{"formula": "Zn5S4Se", "sg": "No. 160", "xc": "MACE-MPA-0 (machine-learned potential)", "formation enthalpy [eV atom⁻¹]": -0.8}
{"formula": "Ti2V2CN3", "sg": "Pm", "xc": "r2SCAN", "cell volume per atom [Å³/atom]": 9}